Computed values

We ran r2SCAN ΔSCF on r2SCAN+rVV10 geometries on a surface Hf atom (bonded to 6 O, and to Br of the adsorbate; 1.6 Å below the adsorbate-free surface's top heavy atom; one of 3 alike) beside intact adsorbed HfBr4 on OH-terminated m-HfO2(-111) (terminal OH: 2.3 nm⁻², bridging OH: 2.3 nm⁻²) (adsorbed at a surface density of 0.76 × 10¹⁴ per cm²) (remark: its lab check passed, but had no case like this; its calibration, in a metal, may not carry over; at best metastable, as a reacted form is lower; a bond of the surface opens; less sure for a transition metal in a compound) and found that its core-level Hf 4f7/2 binding energy (from the vacuum level of the adsorbate-free surface, calibrated to one measured line) is 21.46 eV.